DFT (r2SCAN) run on orthorhombic La2TiO5 finished: formation energy = -3.68 eV atom⁻¹
DFT-PBEsol run on BeCrN2 (R3m) finished: formation energy = -0.85 eV atom⁻¹
DFT (r2SCAN) run on Ti3N2 (Cmc2_1), spin-unpolarized finished: formation energy = -1.67 eV atom⁻¹
DFT (r2SCAN) run on CaRuSb2Te6 (Pm) finished: formation energy = -0.50 eV atom⁻¹
r2SCAN+rVV10 run on Hg4SiO4 (C2/c) finished: formation energy = -1.22 eV atom⁻¹
r2SCAN+rVV10 run on Te2O4I (P-1) finished: formation energy = -0.91 eV atom⁻¹
r2SCAN+rVV10 run on Y2Cu2MgS5 (Cmc2_1) finished: formation energy = -1.60 eV atom⁻¹
DFT (r2SCAN) run on Zr3Co3GaGe2 (P-62m) finished: formation energy = -0.65 eV atom⁻¹